{"compound": "monoclinic ordered In0.125Al0.875N", "space_group": "No. 8", "system": "substitutional molybdenum on the aluminum site (Mo(Al)), an ordered alloy, on the 4b site with 4 N neighbours at a mean 1.90 Å", "method": "DD-RSH-CAM", "distance between Mo and its nearest neighbor N in the 0 charge state [Å]": 2.03, "off-centre displacement of the Mo atom at charge 0 [Å]": 0.08, "distance between Mo and its nearest neighbor N in the -1 charge state [Å]": 2.10, "off-centre displacement of the Mo atom at charge -1 [Å]": 0.09}